DFT results

According to ωB97M-V//r2SCAN+rVV10, the reaction O-H* + GaEt3 → O-GaEt2* + C2H6 (first ligand exchange) on low-cristobalite SiO₂(101) with 4.9 single silanol groups per square nanometre (1.63 nm² surface cell) (remark: r2SCAN+rVV10 missed its lab check on barriers) has a forward reaction barrier from the adsorbed state of 0.89 eV, an ETS − E(separated reactants) of -0.12 eV, a backward barrier from the adsorbed products of 1.75 eV and a ΔE‡_overall, largest rise from any state to a subsequent one, desorption step included of 0.89 eV.
According to r2SCAN+rVV10, the reaction O-H* + SiMe3(NMe2) → O-SiMe3* + HNMe2 (first ligand exchange) on Si(111), with one OH on each top Si atom (1.15 nm² surface cell) (remark: this method missed its lab check on barriers) has a forward reaction barrier from the adsorbed state of 0.48 eV, an ETS − E(separated reactants) of -0.27 eV, a backward barrier from the adsorbed products of 1.00 eV and a ΔE‡_overall, largest rise from any state to a subsequent one, desorption step included of 0.48 eV.